Calculated properties

With HSE06 with spin–orbit coupling, we obtain for the GaSb/Ga0.75In0.25Sb interface, strained to GaSb (110) an electron barrier from the first layer into the second of -0.0714 eV, a hole barrier from the first layer into the second of -0.0935 eV, a calculated first layer's gap of 0.593 eV and a calculated second layer's gap of 0.428 eV. Calculations on the Cd0.5Zn0.5Se/Zn0.125Cd0.5Mg0.375S0.8125Se0.1875 interface, strained to InP (001) with HSE06 with spin–orbit coupling yield an electron barrier from the first layer into the second of 0.263 eV, a hole barrier from the first layer into the second of 0.631 eV, a calculated first layer's gap of 1.75 eV and a calculated second layer's gap of 2.64 eV. Calculations on the Ba0.5Pb0.5Zr0.5Ti0.5O3/LaScO3 interface, strained to LaScO3 (001) with a dielectric-dependent hybrid with spin–orbit coupling (remark: this method failed a lab check: barrier for electrons) yield an electron barrier from the first layer into the second of 2.11 eV. Calculations on InP/Zn0.0625Mg0.9375Se on ZnSe0.3125Te0.6875(110) with HSE06 with spin–orbit coupling (remark: this method failed a lab check: barrier for electrons) yield an electron barrier from the first layer into the second of 0.771 eV. Calculations on the GaSb/In0.25Al0.75As0.5625Sb0.4375 interface, strained to GaSb (001) with HSE06 with spin–orbit coupling yield an electron barrier from the first layer into the second of 0.188 eV, a hole barrier from the first layer into the second of 0.545 eV, a calculated first layer's gap of 0.589 eV and a calculated second layer's gap of 1.32 eV. With HSE06 with spin–orbit coupling, we obtain for the Ge/In0.625Al0.25Ga0.125P interface, strained to Ge (110) (remark: this method failed a lab check: barrier for electrons) an electron barrier from the first layer into the second of 0.263 eV. Calculations on Al0.9375Ga0.0625As0.5P0.5/Al0.4375Ga0.5625As0.125P0.875 on GaP(001) with HSE06 with spin–orbit coupling yield an electron barrier from the first layer into the second of 0.254 eV, a hole barrier from the first layer into the second of -0.0112 eV, a calculated first layer's gap of 1.85 eV and a calculated second layer's gap of 2.09 eV. With HSE06 with spin–orbit coupling, we obtain for the Ge0.53125Si0.46875/Ge0.3125Si0.6875 interface, strained to Si0.8125Ge0.1875 (001) an electron barrier from the first layer into the second of -0.0867 eV, a hole barrier from the first layer into the second of 0.224 eV, a calculated first layer's gap of 0.850 eV and a calculated second layer's gap of 0.987 eV. Calculations on In0.1875Al0.75Ga0.0625As/Al0.9375Ga0.0625As0.8125P0.1875 on GaAs(001) with HSE06 with spin–orbit coupling yield an electron barrier from the first layer into the second of -0.147 eV, a hole barrier from the first layer into the second of 0.263 eV, a calculated first layer's gap of 1.84 eV and a calculated second layer's gap of 1.96 eV. Calculations on the Ga0.8125Al0.1875N/In0.125Al0.125Ga0.75N interface, strained to Ga0.8125Al0.1875N (0001) with HSE06 with spin–orbit coupling yield an electron barrier from the first layer into the second of -0.418 eV, a calculated first layer's gap of 3.60 eV and a calculated second layer's gap of 2.94 eV. Calculations on the AlP/AlSb0.1875P0.8125 interface, strained to GaAs (001) with HSE06 with spin–orbit coupling yield an electron barrier from the first layer into the second of 0.121 eV, a hole barrier from the first layer into the second of -0.485 eV, a calculated first layer's gap of 1.89 eV and a calculated second layer's gap of 1.52 eV. With HSE06 with spin–orbit coupling, we obtain for ZnS0.4375Se0.5625/MgS on GaAs(001) an electron barrier from the first layer into the second of 0.523 eV, a hole barrier from the first layer into the second of 1.47 eV, a calculated first layer's gap of 2.54 eV and a calculated second layer's gap of 4.53 eV. With HSE06 with spin–orbit coupling, we obtain for the InSb/Cd0.9375Zn0.0625Te interface, strained to InSb (110) (remark: this method failed a lab check: barrier for electrons) an electron barrier from the first layer into the second of 0.479 eV. Calculations on the MgS/Ga0.875In0.125As interface, strained to Ge (110) with HSE06 with spin–orbit coupling (remark: this method failed a lab check: barrier for electrons) yield an electron barrier from the first layer into the second of -0.686 eV. Calculations on In0.4375Ga0.5625Sb/In0.1875Al0.8125Sb on In0.25Al0.75Sb(001) with HSE06 with spin–orbit coupling yield an electron barrier from the first layer into the second of 0.791 eV, a hole barrier from the first layer into the second of 0.396 eV, a calculated first layer's gap of 0.256 eV and a calculated second layer's gap of 1.44 eV. Calculations on the Cd0.9375Zn0.0625Te/Mg0.0625Cd0.9375Te interface, strained to CdTe (001) with HSE06 with spin–orbit coupling yield an electron barrier from the first layer into the second of 0.0380 eV, a hole barrier from the first layer into the second of 0.0528 eV, a calculated first layer's gap of 1.27 eV and a calculated second layer's gap of 1.36 eV. Calculations on the Al0.875In0.125As/AlAs interface, strained to AlAs0.875Sb0.125 (001) with HSE06 with spin–orbit coupling yield an electron barrier from the first layer into the second of -0.0958 eV, a hole barrier from the first layer into the second of 0.0631 eV, a calculated first layer's gap of 1.93 eV and a calculated second layer's gap of 1.90 eV. With HSE06 with spin–orbit coupling, we obtain for the Al0.3125Ga0.6875As0.6875Sb0.3125/Al0.6875Ga0.3125As0.4375Sb0.5625 interface, strained to GaAs0.4375Sb0.5625 (001) an electron barrier from the first layer into the second of 0.440 eV, a hole barrier from the first layer into the second of 0.0647 eV, a calculated first layer's gap of 1.01 eV and a calculated second layer's gap of 1.51 eV. Calculations on Si0.5Ge0.5/Si0.8125Ge0.1875 on Si(001) with HSE06 with spin–orbit coupling yield an electron barrier from the first layer into the second of -0.124 eV, a hole barrier from the first layer into the second of 0.324 eV, a calculated first layer's gap of 0.781 eV and a calculated second layer's gap of 0.980 eV. With HSE06 with spin–orbit coupling, we obtain for the Cd0.5625Zn0.4375Se/Cd0.6875Mg0.3125S0.1875Se0.8125 interface, strained to Zn0.625Cd0.375Se (001) an electron barrier from the first layer into the second of 0.0808 eV, a hole barrier from the first layer into the second of 0.247 eV, a calculated first layer's gap of 1.67 eV and a calculated second layer's gap of 2.00 eV. With HSE06 with spin–orbit coupling, we obtain for the In0.1875Al0.25Ga0.5625As0.375P0.625/GaAs interface, strained to GaAs (001) an electron barrier from the first layer into the second of -0.283 eV, a hole barrier from the first layer into the second of -0.384 eV, a calculated first layer's gap of 1.97 eV and a calculated second layer's gap of 1.30 eV. With HSE06 with spin–orbit coupling, we obtain for the In0.6875Al0.3125As0.4375P0.5625/InP interface, strained to InP (001) an electron barrier from the first layer into the second of -0.216 eV, a hole barrier from the first layer into the second of 0.0910 eV, a calculated first layer's gap of 1.51 eV and a calculated second layer's gap of 1.38 eV. Calculations on the Ge/Ga0.125Al0.875As interface, strained to GaAs (110) with HSE06 with spin–orbit coupling (remark: this method failed a lab check: barrier for electrons) yield an electron barrier from the first layer into the second of 0.0814 eV. With a dielectric-dependent hybrid with spin–orbit coupling, we obtain for the β-AlGa0.5In0.5O3/β-Al0.75In0.5Ga0.75O3 interface, strained to β-In0.5Ga1.5O3 (010) an electron barrier from the first layer into the second of -0.0787 eV, a calculated first layer's gap of 5.00 eV and a calculated second layer's gap of 4.87 eV.